Simulation summary

Crystal, Space group, Method, Optical absorption per unit volume of a small spherical particle in water between 400 and 700 nm [μm²/μm³], Optical absorption per unit volume of a small spherical particle in water between 700 and 1350 nm [μm²/μm³]
Sc2Rh5Si, Pbam, r2SCAN, 11, 6.0
monoclinic Ag4SF3, P2/c, r2SCAN, 11, 14
monoclinic BiSc6As2Te3, C2/m, r2SCAN, 12, 9.0
tetragonal RhLaPF, P4/nmm, r2SCAN, 14, 5.4
hexagonal AlAuNb, P-6m2, r2SCAN, 16, 4.5
tetragonal Pt3RuCa2Ge4, P-4m2, r2SCAN, 22, 5.0
hexagonal SnHgSr, P6_3mc, r2SCAN, 15, 2.2
Y8NiTe4Se3, R-3m, r2SCAN+rVV10, 17, 13